Computed values

| Formula | Space group | Case | Method | Remark | Result |
|---|---|---|---|---|---|
| Co3GeSnS2 | R-3m | - | DFT (LDA) | doubtful: the smearing may have much effect on the result | net magnetic moment μ 0.0 Bohr magnetons per atom |
| BiInSe3 | - | isolated sheet, -1.6% equibiaxial in-plane strain | DFT-PBE | without LO-TO splitting | highest Γ-point phonon frequency 195 1/cm |
| CsAgO | I4/mmm, #139 | in the unit cell of RbAgO | DFT-PBE | - | CBM effective mass 0.38 m_0 |
| ordered Mg0.5Zn0.5O | R-3m, #166 | - | WC | doubtful: it includes the strain energy of another functional's geometry | E − E(Fmm2) -15.28 meV per atom |
| TaWMoP3 | P3m1, #156 | - | MACE-MPA-0 (machine-learned potential) | - | volume per atom 15 Å³ per atom |
| ordered GaSe0.75S0.25 | P3m1, #156 | (0001) in-plane biaxial strain of -1% | PBE+D3(BJ) | - | (0001) out-of-plane strain 0.619 % |
| WMoS4 | P-6m2 | - | rev-vdW-DF2 | - | lowest optical phonon frequency at Γ (imaginary shown as negative) 28.71 1/cm |
| Nb2Te5 | Cmmm, #65 | - | DFT-PBE | - | electronic density of states near the Fermi level (within about 0.2 eV) 0.715 states/eV per atom |